Computed values

1. Sb₂Ga₂PAs₃ (F4̄3m): DFT-PBEsol electronic density of states near the Fermi level (within about 0.4 eV) 0.554 states/eV per atom
2. Sn4TiSe8Te2 (P3m1): v2-sregTM electronic density of states near the Fermi level (within about 0.4 eV) 0.295 states/eV per atom